Simulation summary

| formula | space group | case | functional | remark | result | measured |
|---|---|---|---|---|---|---|
| Ca2NbIrO6 | Fm-3m | - | DFT (PBEsol) | doubtful | hole mass (harmonic mean over directions) 1.389 m_e | - |
| CdPbCl<sub>6</sub> | R-3 | - | DFT (r2SCAN) | - | elastic constant C33 50.46 GPa; elastic constant C44 17.50 GPa; Poisson's ratio (Hill average) 0.267; longitudinal speed of sound in a polycrystal 3.192 km/s; transverse speed of sound in a polycrystal 1.799 km/s; elastic Debye temperature 200.6 K | - |
| H<sub>8</sub>N<sub>2</sub>ClF | F-43m | - | DFT (PBEsol) | - | mean electron effective mass 0.43 m_e | - |
| WMo<sub>2</sub>Se<sub>6</sub> | P-6m2 | -3% (0001) biaxial strain | PBEsol+DMFT | - | largest lasting moment of a d shell in the paramagnet 0.000 μB; largest instantaneous moment of a d shell 1.740 μB | - |
| 18R-zinc sulfide | - | - | DFT (PBEsol) | - | reflectance at 589 nm 22.51 %; refractive index at 589 nm 2.805; refractive index at 193 nm 2.319; extinction coefficient at 193 nm 2.228 | ZnS (phase not stated): refractive index = 2.4 (Ag-activated) |
| bismuth disulfide (BiS<sub>2</sub>) | C2/m | - | r²SCAN+D3(BJ) | - | hole mass (harmonic mean over directions) 0.323 m_e | - |
| Cu<sub>2</sub>HfTe<sub>3</sub> | C2/m | -3.6% strain applied along the [100] axis | hybrid DFT (HSE06) | - | calculated band gap 0.77 eV | - |
| Li3AsO4 | P-43n | -3% biaxial strain in the (001) plane | DFT (r2SCAN) | - | mean electron effective mass 0.61 m_e | - |
| AgAuAl2O4 | C2 | - | MACE-MPA-0+D3(BJ) (machine-learned potential) | - | volume 16.4 Å³/atom | - |
| strontium peroxide (SrO<sub>2</sub>) | I4/mmm | -2% strain applied along the [100] axis | DFT (PBEsol) | - | calculated band gap 2.74 eV | - |
| CoB | I41/amd | +1% biaxial strain in the (001) plane | DFT (r2SCAN) | - | energy relative to the unstrained cell 2.361 meV/atom; mean in-plane stress, positive in tension 4.960 GPa | - |
| Ca<sub>2</sub>NiN<sub>2</sub> | I4/mmm | sheared by +1.2% between the [001] and [110] axes | mBEEF | - | largest spin moment on one atom 1.103 μB | - |
| Ca2Au5Al2 | P4/mmm | -1% biaxial strain in the (100) plane | DFT (r2SCAN) | - | volume 20.1 Å³/atom | - |
| Y6ScInN8 | P2/m | +1.6% uniaxial strain along [100] | DFT (PBEsol) | - | volume 13.8 Å³/atom | - |
| LaPd2Al2 | P4/nmm | - | SCAN | - | density of states within about 0.2 eV of the Fermi level 0.682 states/eV per atom | - |
| ZnHgSeTe | P3m1 | - | hybrid DFT (HSE06) | doubtful: it includes the strain energy of another functional's geometry | formation energy -0.48 eV/atom | - |